## tetragonal GePtSr [#109]
r2SCAN results
principal EFG component Vzz at the Sr site: -2.51 ×10²¹ V/m²
(Vxx − Vyy)/Vzz at the Sr site: 0.38
absolute value of the nuclear quadrupole coupling constant of strontium: 18.5 MHz
maximum strontium nuclear quadrupole resonance (NQR) frequency: 3.05 MHz
principal EFG component Vzz at the Ge site: -6.44 ×10²¹ V/m²
(Vxx − Vyy)/Vzz at the Ge site: 0.94